Calculated properties

normal spinel MgIn2O4 by DFT-r2SCAN => ρ_calc 5.90 g/cm^3, E_compound − E_competing phases 39 meV/atom, cohesive energy (E_coh) 4.69 eV/atom
CsTi2Bi2H [P4/mmm] by r²SCAN+rVV10 => ρ_calc 7.00 g/cm^3, E_compound − E_competing phases 14 meV/atom, cohesive energy (E_coh) 3.44 eV/atom, N(E_F) 0.45 per eV per atom
LiYSi [P-62m] by DFT-r2SCAN => ρ_calc 3.40 g/cm^3, cohesive energy (E_coh) 4.12 eV/atom, N(E_F) 0.056 per eV per atom
vysotskite (PdS) [P4_2/m] by DFT-r2SCAN => ρ_calc 6.61 g/cm^3, cohesive energy (E_coh) 3.99 eV/atom; vs experiment: density = 6.7 g/cm³ (tetragonal, 298 K), cohesive energy = 724 kJ/mol (heats of formation)
Sc2RhIr [P4/mmm] by DFT-r2SCAN => ρ_calc 9.64 g/cm^3, E_compound − E_competing phases 11 meV/atom, N(E_F) 0.25 per eV per atom
GaGeO2(PO4) [P1] by r²SCAN+rVV10 => ρ_calc 3.87 g/cm^3, E_compound − E_competing phases 86 meV/atom, cohesive energy (E_coh) 5.19 eV/atom
Ca3In2N4 [C2/m] by DFT-r2SCAN => ρ_calc 4.88 g/cm^3, cohesive energy (E_coh) 4.01 eV/atom
RbBr2F [Pmc2_1] by DFT-r2SCAN => ρ_calc 3.57 g/cm^3, E_compound − E_competing phases 19 meV/atom, cohesive energy (E_coh) 2.52 eV/atom
Zr2Nb2MoAl [Ama2] by DFT-PBEsol => ρ_calc 7.36 g/cm^3, N(E_F) 1.12 per eV per atom
δ-AlO(OH) [Pmn2_1] by DFT-r2SCAN => ρ_calc 3.53 g/cm^3, E_compound − E_competing phases 26 meV/atom, cohesive energy (E_coh) 5.37 eV/atom; vs experiment: density = 3.533 g/cm³ (δ)
GaAsP2O8 [C2] by DFT-r2SCAN => ρ_calc 3.47 g/cm^3, E_compound − E_competing phases 34 meV/atom, cohesive energy (E_coh) 4.99 eV/atom
K2CuCl3 [Pnma] by r²SCAN+rVV10 => ρ_calc 2.75 g/cm^3, E_compound − E_competing phases 0 meV/atom, cohesive energy (E_coh) 3.39 eV/atom